Computed values

| crystal | space group | system | method | remark | theoretical band gap [eV] |
|---|---|---|---|---|---|
| MgZrNi2Bi2 | I-42d | (110) surface, 10.9 Å film | PBEsol | - | 0.0 |
| In3Se2S2 | C2/m | (010) surface, 7.7 Å film | r²SCAN+D3(BJ)-ATM | - | 2.2 |
| Mg2NH | Fd-3m | - | LC-ωPBE | - | 6.6 |
| AuPtTi | - | slab model of the (001) surface, ~8 Å thick, indexed on the ordered crystal's axes, outermost Au replaced by Zn | HSE06 | - | 0.0 |
| In3NiRh2Y3(10-10) | P-62m, No. 189 | film thickness 6.4 Å | HSE06 | - | 0.0 |
| In3Mg4(0001) | P6_3/m, No. 176 | film thickness 10.6 Å | HISS | - | 0.0 |
| Mg2OS | I-42d, No. 122 | - | HSE06 | - | 3.7 |
| MgBe2Se3 | Cc | (010) surface, 17.3 Å film | HSE06 | - | 3.6 |
| Ca3Ge5P6Sn | Cm, No. 8 | - | rev-vdW-DF2 | - | 0.0 |
| BrCl3Nb | C2/m, No. 12 | - | HSE06+D3 | - | 2.1 |
| Ge3Se3SnTe | Cm, No. 8 | - | B1WC | doubtful: the cells may differ in a second way, such as a distortion that only some of them made, so their differences needn't come from the stated change | 0.7 |
| GaO(100) | Immm, No. 71 | film thickness 9.8 Å | HISS | - | 2.4 |